DFT results

| crystal | symmetry | case | functional | remark | εzz (z normal to the (001) plane) [%] |
|---|---|---|---|---|---|
| Sr2TiNbO6 | P4/mmm, tetragonal | under biaxial strain of -3% in the (001) plane | PBE | - | 1.881 |
| YSc2InN4 | I-4m2, tetragonal | under biaxial strain of -1% in the (001) plane | PBE | - | 0.728 |
| Co2HfSi2 | I4/mmm, tetragonal | under biaxial strain of -1.5% in the (001) plane | PBE | - | 1.127 |
| TiNbC2 | P4/mmm | +4.5% biaxial strain in the (001) plane | PBEsol | - | -1.690 |
| SiGe5N8 | I-4 | +1% biaxial strain in the (001) plane | PBE | - | -1.055 |
| CuAu-ordered Ga2PAs | P-4m2 | -0.8% biaxial strain in the (001) plane | PBE | - | 0.666 |
| SrBaRhO4 | I4mm, tetragonal | under biaxial strain of +1.2% in the (001) plane | PBEsol | - | -0.740 |
| MnFeNi6 | P4/mmm | -1.6% biaxial strain in the (001) plane | LDA | - | 1.801 |
| Sr3HfTi2O9 | P4/mmm | -1% biaxial strain in the (001) plane | PBE | - | 0.548 |
| MnZnTe2 | P-4m2, tetragonal | under biaxial strain of -0.75% in the (001) plane | PBEsol | - | 0.923 |
| HfZrN2 | P4/nmm, tetragonal | under biaxial strain of +2% in the (001) plane | PBE | - | -0.880 |
| CdHgI4 | P-4m2, tetragonal | under biaxial strain of -1.5% in the (001) plane | PBE+D3(BJ) | - | 2.050 |
| GeSc2Se2Te2 | I-4m2, tetragonal | under biaxial strain of -1% in the (001) plane | r2SCAN | - | 0.293 |
| MoCrNi2 | P4/mmm, tetragonal | under biaxial strain of -2.4% in the (001) plane | PBE | doubtful | 2.465 |
| SrNi2As2 | I4/mmm, tetragonal | under biaxial strain of +3% in the (001) plane | PBE | - | -4.556 |
| SrCaTi2O6 | I-42m, tetragonal | under biaxial strain of -3.6% in the (001) plane | r2SCAN | - | 2.772 |